Computed values

crystal & space group & system & method & result \\
\hline
Mg$_{3}$Y$_{2}$Sb$_{4}$ & P$\bar{4}$3m & - & DFT (r2SCAN) & orientationally averaged effective hole mass (harmonic average) 0.402 mₑ \\
Ta2W2MoC5 & C2 & at 8 GPa & DFT (PBEsol) & mean density of states in a window of roughly ±0.2 eV centred on E$_{F}$ 0.499 states/eV per atom \\
Pb$_{3}$SnO$_{4}$ & P4mm & - & HSE06@PBE & computed band gap 1.6 eV \\
stannite-type Cu$_{2}$MnSnS$_{4}$ & - & +1.5% uniaxial strain along [100] & MACE-MPA-0 (machine-learned potential) & ΔE vs. the undeformed cell 0.461 meV atom⁻¹; longitudinal stress in uniaxial tension (+) or compression (−) 0.489 GPa \\
ZrPtS$_{2}$Te$_{2}$ & Cm & - & DFT (PBEsol) & average volume per atom 24 Å³ per atom \\
GeSSe & P3m1 & - & optB88-vdW & Hill-averaged shear modulus G$_{H}$ 19.81 GPa; E$_{Hill}$ 50.61 GPa; elastic stiffness constant C$_{11}$ 118.9 GPa; elastic stiffness constant C$_{12}$ 39.36 GPa; elastic stiffness constant C$_{13}$ 17.07 GPa; elastic stiffness constant C$_{33}$ 32.60 GPa \\
Pt$_{4}$PdNi$_{3}$Si$_{8}$ & Pm & -1.6% biaxial strain in the (001) plane & DFT (LDA) & longest Ni–X distance (X = first-shell neighbor) 2.849 Å; ε$_{zz}$ (z normal to the (001) plane) 1.734 % \\
Nb$_{6}$PtPd & P4/mmm & - & SevenNet-0 (machine-learned potential) & formation energy per atom -0.2 eV/atom \\